Simulation summary

trigonal intermetallic CoPd [P3m1, no. 156], no spin by GGA-PBE → average DOS within approximately ±0.2 eV of the Fermi level 2.785 states/eV per atom
Be [Im-3m] by r²SCAN → average DOS within approximately ±0.2 eV of the Fermi level 0.100 states/eV per atom
orthorhombic tungsten vanadium carbide (WVC2) [Pmm2, no. 25], +2% biaxial strain in the (001) plane by GGA-PBEsol → average DOS within approximately ±0.2 eV of the Fermi level 0.740 states/eV per atom, average Fermi velocity 3.034 10⁵ m/s, strain energy 16.52 meV atom⁻¹, average in-plane normal stress (+ tensile, − compressive) 13.78 GPa
rhombohedral WVCN [R3m, no. 160], -1% uniaxial strain along [0001] by PW91 → average DOS within approximately ±0.2 eV of the Fermi level 0.474 states/eV per atom, average Fermi velocity 4.261 10⁵ m/s, strain energy 1.032 meV atom⁻¹, σ (uniaxial, tension positive) -3.291 GPa
ZrHfCN [Cm], on the lattice of TiHfCN by r²SCAN → average DOS within approximately ±0.2 eV of the Fermi level 0.202 states/eV per atom
Hf2ZrTiN4 [P2/m], +2% biaxial strain in the (001) plane, other dimensions held by optB88-vdW → average DOS within approximately ±0.2 eV of the Fermi level 0.383 states/eV per atom
rhombohedral tin zinc oxide (SnZnO2) [R-3m, no. 166], at 12 GPa by LDA → average DOS within approximately ±0.2 eV of the Fermi level 0.132 states/eV per atom
monoclinic CrNbB7C [Pm, no. 6], on the lattice of VCrB7C by LDA → average DOS within approximately ±0.2 eV of the Fermi level 0.104 states/eV per atom
rhombohedral lanthanum iron aluminum oxide (La2FeAlO6) [R-3, no. 148] by GGA-PBE → average DOS within approximately ±0.2 eV of the Fermi level 0.714 states/eV per atom, spin polarization near EF -32.29 %, maximum local spin moment 2.209 Bohr magnetons
CuSe, sheet, on the lattice of FeSe by LDA → average DOS within approximately ±0.2 eV of the Fermi level 0.592 states/eV per atom
monoclinic hafnium molybdenum nitride (HfMo3N4) [P2/m, no. 10], -3% biaxial strain in the (001) plane by GGA-PBE → average DOS within approximately ±0.2 eV of the Fermi level 0.426 states/eV per atom, strain energy 40.40 meV atom⁻¹, average in-plane normal stress (+ tensile, − compressive) -21.51 GPa
tetragonal intermetallic Hg3Al [I4/mmm, no. 139] by revTPSS → average DOS within approximately ±0.2 eV of the Fermi level 0.336 states/eV per atom, average Fermi velocity 12.67 10⁵ m/s